DFT results

With r2SCAN, we obtain for the Zr-Fe-Zn compound Zr<sub>6</sub>Fe<sub>2</sub>Zn [Immm] a maximum sphere-projected spin moment of 1.54 μ_B.
With r2SCAN, we obtain for copper chromium niobium sulfide (Cu<sub>2</sub>Cr<sub>3</sub>NbS<sub>8</sub>) [Pmna] a number of 3d electrons per copper atom in filled states of 9.6, a Cu 3d-band center vs. E<sub>F</sub> (occupied states) of -2.28 eV, a number of 3d electrons per chromium atom in filled states of 4.7, a Cr 3d-band center vs. E<sub>F</sub> (occupied states) of -2.64 eV, a number of 4d electrons per niobium atom in filled states of 3.7 and a number of 3p electrons per sulfur atom in filled states of 4.7.
Calculations on yttrium rhodium iridium boride (Y<sub>2</sub>Rh<sub>3</sub>Ir<sub>3</sub>B<sub>4</sub>) [P2/m] with r2SCAN yield a number of 2p electrons per boron atom in filled states of 2.5 and a B 2p-band center vs. E<sub>F</sub> (occupied states) of -4.68 eV.
Calculations on the 99Ru Mössbauer spectrum of Ru-Ir compound Ru<sub>5</sub>Ir [Cm] with r2SCAN yield an average isomer shift relative to Ru metal of -0.01 mm/s.
Calculations on RbK3Cr2O8 [P-3m1] with r2SCAN yield a formation energy from the elements of -2.09 eV atom⁻¹.
With r2SCAN, we obtain for the Y-Au-Ga compound YAu<sub>2</sub>Ga [P6<sub>3</sub>/mmc] a width of the hyperbolic frequency range of 0.00 eV and a mean ε2 over 800–2500 nm (interband only, no Drude term) of 37.
With r2SCAN, we obtain for strontium tin fluoride (SrSnF<sub>6</sub>) [R-3m] a conduction-band density-of-states effective mass of 0.60 m₀, a conduction band effective density of states N<sub>c</sub> at 300 K of 1.2e+19 cm^-3, an energy separation to the next conduction band of 4.83 eV, a m<sub>h</sub>* of 2.8 m₀, a valence band DOS mass of 3.6 m₀ and a N<sub>v</sub> at 300 K of 1.7e+20 cm^-3.
Calculations on Ca4Nb2O9 [P-1] with HSE06 yield a calculated band gap in the presence of spin-orbit coupling of 4.07 eV.